Simulation summary

Compound	System	Theory	sum of C atomic spin populations [electrons]	sum of Cu atomic spin populations [electrons]	sum of Si atomic spin populations [electrons]
zinc-blende silicon carbide	Cu substitutional on Si, 3C polytype, charge -2, spin 1/2, about C1 symmetry	HSE	0.48	0.48	0.05